DFT results

rev-vdW-DF2 run on Mg1 Pt2 Y1, (110)-oriented slab, thickness of about 7 Å, with substitution of the outermost Mg by Al finished: computed energy gap = 0.0 eV
r2SCAN run on Al4 Cu1 Mn3 (P4/mmm), substitutional Zn impurity at the Mn site (site 2 of 2), 1 in every 12 substituted (remark: doubtful) finished: energy of substitution = 0.7 eV